DFT results

We ran r2SCAN+rVV10 on AsH3 adsorbed on the W(110)(2×1)-O surface with O in threefold hollows at 1/2 ML (adsorbed without dissociation, 0.88/nm²) (remark: at best metastable, as a reacted form is lower in r2SCAN+rVV10) and found that its deformation energy of the surface is 0.21 eV, its deformation energy of the adsorbate is 0.11 eV, its interaction energy of the deformed adsorbate and surface is -1.24 eV, its nonlocal dispersion term of the adsorption energy is -0.28 eV, its zero-point energy change on adsorption is 0.08 eV and its highest harmonic wavenumber of the adsorbate is 2259 cm-1.